We ran PBEsol on AgZnGe (F-43m) (remark: without LO-TO splitting) and found that its ω_max(Γ) is 172 cm^-1.
We ran PBEsol on Lu3As2S (No. 164) and found that its DOS within ~0.2 eV of EF is 0.233 states/eV per atom, its Hill-averaged shear modulus GH is 63.35 GPa, its Hill Young's modulus EH is 154.6 GPa, its elastic constant C11 is 171.3 GPa, its elastic constant C12 is 42.85 GPa and its elastic constant C13 is 62.06 GPa.
We ran GFN1-xTB (tight binding) on SnGe2Si5 (No. 25) and found that its cell volume per atom is 23.7 Å^3/atom.
When SnV2 (No. 139) ((100) biaxial strain, ε = +2%) is calculated with r²SCAN, the cell volume per atom is 16.0 Å^3/atom.
We ran r2SCAN+SOC on Al4Ga3ZnCa2 (No. 115) and found that its cell volume per atom is 19.7 Å^3/atom.
When InCuAu4 (No. 156) is calculated with r²SCAN, the DOS within ~0.2 eV of EF is 0.264 states/eV per atom, the Drude plasma energy ħω_p averaged over directions is 6.731 eV, the bare in-plane plasma frequency ωp,ab is 6.659 eV, the Drude plasma energy ħω_p along the c axis is 6.872 eV, the directionally averaged resistivity–mean free path product is 12.07 10⁻¹⁶ Ω m² and the ρ0λ within the basal plane is 11.50 10⁻¹⁶ Ω m².
When Al2In2N3As (No. 25) (keeping the Ga2Al2N3As lattice) is calculated with PBEsol, the DOS within ~0.2 eV of EF is 0.114 states/eV per atom.
We ran TPSSh on AlHg2CuSe4 (No. 121) and found that its theoretical band gap is 0.60 eV.
We ran PBEsol on OsNaCsO4 (No. 82) (remark: doubtful) and found that its total (electronic + ionic) dielectric constant is 4.9.
When SiBiSe3 (No. 162) is calculated with r2SCAN+D3(BJ), the theoretical band gap is 0.95 eV.
When NiMnCo2B2 (No. 42) ([001], [100] shear strain component = +0.75%) is calculated with PBEsol, the frequency of the lowest Γ-point optical mode (negative values denote imaginary frequencies) is 119.5 cm^-1.
We ran r²SCAN on AlGa4InSb6 (No. 156) (uniaxial strain ε = -3% along [11-20]) and found that its cell volume per atom is 29.5 Å^3/atom.
We ran HISS+SOC on Zr2HfN2 (No. 71) and found that its cell volume per atom is 14.2 Å^3/atom.
We ran rev-vdW-DF2 on Au2Cu2Mo (No. 164) and found that its cell volume per atom is 15.2 Å^3/atom.
We ran DD-r2SCANH on CuYSSe (No. 35) and found that its theoretical smallest direct gap is 2.102 eV.
When YAsV2O8 (No. 119) is calculated with vdW-DF3-opt2, the frequency of the lowest Γ-point optical mode (negative values denote imaginary frequencies) is -193.2 cm^-1.